* ordered Cd0.8Hg0.2S0.2Se0.2Te0.6 in Cm: hybrid DFT (HSE06) (remark: doubtful: it includes the strain energy of another functional's geometry) ΔH_mix relative to Cd5SSeTe3 (Cm) and Hg5SSeTe3 (Cm) -11.27 meV atom⁻¹